First-principles data

formula  case  theory  remark  result
BH2 adsorbed on Rh(211) precovered with 1.7 hfac per nm²  1.78 nm² cell, hfac: hexafluoroacetylacetonate  rev-vdW-DF2  the layer has a lower arrangement that the search missed; the search may have missed a lower arrangement of the layer  net Bader charge on the adsorbate 0.02 e; work function change on adsorption -0.01 eV; highest harmonic wavenumber of the adsorbate 1680 cm-1
CH3OH* on hfac-precovered Ir(111) (1.9 hfac/nm²)  1.61 nm² cell, hfac: hexafluoroacetylacetonate  rev-vdW-DF2  -  net Bader charge on the adsorbate 0.16 e; work function change on adsorption -0.31 eV; highest harmonic wavenumber of the adsorbate 3188 cm-1
CH2CH2I adsorbed on the Ru(0001) surface precovered with 2.9 × 10^14 PF3/cm²  A = 1.02 nm²  rev-vdW-DF2  an adsorbed state may be short-lived  net Bader charge on the adsorbate -0.04 e; work function change on adsorption -0.67 eV; highest harmonic wavenumber of the adsorbate 3084 cm-1
SiI3OCH3 adsorbed on Si-terminated NbSi2(10-12) precovered with 11.7 O per nm²  A = 1.53 nm²  rev-vdW-DF2  the surface itself rearranges; the layer has a lower arrangement that the search missed; may include a further rebuilding of the surface  net Bader charge on the adsorbate 0.14 e; work function change on adsorption -0.38 eV; highest harmonic wavenumber of the adsorbate 3040 cm-1
P-covered (5.5 atoms/nm²), Al/Co-terminated CoAl(110) surface with one Cl adatom added  A = 0.91 nm²  rev-vdW-DF2  -  net Bader charge on the adsorbate -0.63 e; work function change on adsorption -0.09 eV; highest harmonic wavenumber of the adsorbate 224 cm-1
hexafluoroacetylacetone (enol) adsorbed on bare hexagonal La2O3(0001)  associative (non-dissociative) adsorption at 0.83 nm⁻²  r2SCAN+rVV10  -  net Bader charge on the adsorbate -0.37 e; vacuum level shift on adsorption 0.67 eV
atomic O adsorbed on Mo(110) precovered with 1.1 PhMe per nm²  1.75 nm² cell  rev-vdW-DF2  -  net Bader charge on the adsorbate -1.10 e; work function change on adsorption 0.01 eV; highest harmonic wavenumber of the adsorbate 481 cm-1
EtCp adsorbed on Si-terminated NiSi2(111) precovered with 13.0 Si per nm²  A = 1.15 nm²  rev-vdW-DF2  -  net Bader charge on the adsorbate -1.71 e; work function change on adsorption -0.63 eV; highest harmonic wavenumber of the adsorbate 3068 cm-1
RuCp2 adsorbed on chlorinated α-Al2O3(0001), with 5.1 terminal Cl and 5.1 bridging OH per nm²  coverage 0.73 per nm², intact  r2SCAN+rVV10  -  net Bader charge on the adsorbate 0.00 e; vacuum level shift on adsorption -0.07 eV
RuF5 adsorbed on Ru/Si-terminated CsCl-type RuSi(110) precovered with 3.1 N(CH3)2 per nm²  A = 0.97 nm²  rev-vdW-DF2  an adsorbed state may be short-lived  net Bader charge on the adsorbate -2.23 e; work function change on adsorption 1.29 eV; highest harmonic wavenumber of the adsorbate 551 cm-1
Ti(NMe2)4 adsorbed on chlorinated rutile TiO2(110), with 2.6 terminal Cl and 2.6 bridging Cl per nm²  associative (non-dissociative) adsorption at 0.87 nm⁻²  r2SCAN+rVV10  the gap nearly closes, so it's sensitive to the cell and method  net Bader charge on the adsorbate 0.42 e; vacuum level shift on adsorption -1.70 eV; magnitude of the adsorbate's Hirshfeld spin moment 0.37 μB
Zr(C2H5)F3/D0_23-ZrAl3(110) (Al-terminated)  -  rev-vdW-DF2  -  net Bader charge on the adsorbate -1.77 e; work function change on adsorption (one adsorbate per 1.47 nm²) -0.26 eV; highest harmonic wavenumber of the adsorbate 2983 cm-1